Computed values

| Crystal | System | Theory | Remark | Quadrupole coupling C_Q of ¹⁷O [MHz] |
|---|---|---|---|---|
| amorphous Ga-Zn-O with Ga:Zn = 2:1 | O atom (bonded to 2 Ga at 1.76 to 1.80 Å), defect-free, quenched sample 1 | LAK on r2SCAN geometries | such values missed their lab check; a learned potential made the glass | 4.57 |
| a-InGaZnO₄ obtained at a quenching rate of 270 K ps⁻¹ | O atom (bonded to 2 In and 1 Ga; 3.26 Å from the defect) at an O vacancy holding one H (charge +1; as H on metal; the missing O was bonded to 2 In and 2 Zn; nearest metals Zn at 1.7 Å, Zn at 2.0 Å, In at 2.1 Å, In at 3.0 Å and In at 3.5 Å) | HSE06 on r2SCAN geometries | such values missed their lab check; a learned potential made the glass | 5.02 |